Computed values

At the r²SCAN level, a Zn atom (bonded to 4 O; 3.31 Å from the defect) at an O vacancy with one H 3.4 Å away (charge -1; as H on metal; the missing O was bonded to 1 Ga and 2 Zn; the metals nearest to the vacant site are Zn at 1.6 Å, Zn at 1.7 Å, Zn at 2.1 Å, Zn at 2.2 Å and Zn at 3.3 Å) in amorphous indium gallium zinc oxide with an atomic ratio of In:Ga:Zn = 1:1:4 (remark: such values missed their lab check; a learned potential made the glass; it may ionize in a larger cell; metals trap two of the electrons, and in HSE06 such forms are almost never as stable as charge +1; includes a lasting rearrangement of the glass) shows a quadrupole coupling C_Q of ⁶⁷Zn of 20.9 MHz and a field-gradient asymmetry η of 0.65.
According to harmonic transition-state theory on optB88-vdW//rev-vdW-DF2, the reaction Rh(EtCp)(cod)* → Rh(cyclo[C(CHCH3)CHCHCHCH])(cod)* + H* on Rh(211) precovered with 11.2 H per nm² (1.78 nm² cell, cod: 1,5-cyclooctadiene) (remark: the same calculation in rev-vdW-DF2 missed its lab check on clean surfaces' barriers; an adsorbate's ring lies on the surface, and has nearly left its metal; may be too fast, as any rise to the separated fragments isn't counted) has a log10 of the forward rate constant in s⁻¹ (200 °C) of 6.1, a log10 of the forward rate constant in s⁻¹ (300 °C) of 7.3 and a log10 of the forward rate constant in s⁻¹ (400 °C) of 8.1.
According to r2SCAN+rVV10, a neutral Sc atom on Al's site in AlN (000-1) surface, H-covered (H on three of every four top atoms, 1.00 nm² cell) (remark: charges from the smooth valence density) has a Bader charge of the Sc atom (in the second atomic layer) of 1.88 e, a Bader charge of the Sc atom (in the fourth atomic layer) of 1.88 e and a Bader charge of the Sc atom (in the sixth atomic layer) of 1.87 e.
At the r2SCAN on HSE06 geometries level, C on O's site next to interstitial Li in α-quartz SiO2 [P3221] (charge 0, spin 1/2, about C1 symmetry, nucleus: Si with 3 O at 1.60 to 1.66 Å and 1 C at 1.86 Å, part of the defect, 1.86 Å from the atom with the most spin) shows a net spin on the atom (in its Voronoi cell) of 0.010 electrons.
At the r²SCAN level, HfO2:Gd (Pca2₁, 6.25% cation-site substitution, 1.56% of O sites vacant for charge balance) (+1% biaxial strain relative to the polar phase's (001) plane, lowest-energy orientation for this phase, one Hf30Gd2O63 SQS cell) (remark: not checked against measurements; 4f levels left out) shows a calculated band gap (counting any defect levels) of 3.91 eV.
According to r²SCAN, an O dangling bond (backed by one Si) near the interface of SiO2 on the polar faces of 4H-SiC (3.3 Å into the amorphous SiO2 from interface 1, the Si face, (0001), of 4H-SiC against SiO2, total charge +1, reaction: among the atoms of O-H + H on an anion, a step that breaks Si-C, O-H and O-H and forms C-H and O-H) (remark: one path at one site in one model; a more direct path may be much lower; an end point may not be fully relaxed; more than one step, with one saddle converged; the path dips below its end; the same calculation in HSE06 missed its lab check) has a reverse barrier of 2.37 eV.
At the r2SCAN+rVV10 level, the removal of one surface atom as Mo(g) on initially bare Mo(100), after adsorbing 1.3 H per nm² (0.79 nm² cell) (remark: not checked against measurements; an upper bound; r2SCAN+rVV10's magnetism here may be an artefact) shows a removal energy (at the easiest site found, with any ligands taken from the surface) of 6.42 eV.
At the harmonic transition-state theory on r2SCAN+rVV10//rev-vdW-DF2 level, the reaction Cu(hfac)(cod)* → Cu(CF3C(O)CC(CF3)O)(cod)* + H* on Al-terminated θ-CuAl2(001) precovered with 3.8 C2H5 per nm² (1.83 nm² cell, cod: 1,5-cyclooctadiene, hfac: hexafluoroacetylacetonate) (remark: the same calculation in rev-vdW-DF2 missed its lab check on clean surfaces' barriers; the layer rearranges into a higher form than its reference, and a lower one may exist; an adsorbed state may be short-lived; it may split as it lands; the surface itself rearranges; may be too fast, as any rise to the separated fragments isn't counted) shows a log10 of the forward rate constant in s⁻¹ (200 °C) of -10.6, a log10 of the forward rate constant in s⁻¹ (300 °C) of -6.4 and a log10 of the forward rate constant in s⁻¹ (400 °C) of -3.4.
According to harmonic transition-state theory on RPBE//rev-vdW-DF2, the reaction Mo(N(CH3)2)3* → Mo(N(CH3)2)2* + N(CH3)2* on Mo/Si-terminated tetragonal MoSi2(110) has a log10 of the forward rate constant in s⁻¹ (200 °C) of 1.9, a log10 of the forward rate constant in s⁻¹ (300 °C) of 3.7, a log10 of the forward rate constant in s⁻¹ (400 °C) of 5.0 and a log10 of the backward rate constant in s⁻¹ (300 °C, per site at unit coverages) of 2.6.
At the r2SCAN+rVV10//rev-vdW-DF2 level, the surface reaction HCOOH_ads → HCOO_ads + H_ads on Ru(0001) with 2.9 × 10¹⁴ cm⁻² of preadsorbed PF3 (lateral cell area: 1.02 nm²) (remark: the same calculation in rev-vdW-DF2 missed its lab check on clean surfaces' barriers; any barrier to entering the layer is left out) shows an energy of the transition state relative to the gas-phase reactant of -0.78 eV.
According to r²SCAN, aluminum-site manganese in alpha-Al2O3 [R-3c, rhombohedral] (total magnetic moment 4 μB for q = 0 and 5 μB for q = -1) (remark: from an extrapolated curve; such barriers missed their lab check, and real ones can be far lower) has a classical capture barrier from the configuration-coordinate curves (hole capture at charge -1) of 0.68 eV.
According to DD-PBE0 on HSE06 geometries, Ni on B's site in BN [F-43m] (charge -1, spin 1, about Cs symmetry) has a net spin on all the B atoms of 0.05 electrons, a net spin on all the N atoms of 0.43 electrons and a net spin on all the Ni atoms of 1.52 electrons.